Simulation summary

bromellite (BeO), substitutional N impurity at the O site, q = -1; HSE; nitrogen–beryllium distance for the 3 closest beryllium neighbors 1.59 Å; stretching force constant between nitrogen and each of its 3 nearest beryllium atoms 13.0 eV/Å²; N–Be distance (4th nearest Be atom) 1.60 Å; k$_{stretch}$(N–Be) for the 4th nearest Be 11.9 eV/Å²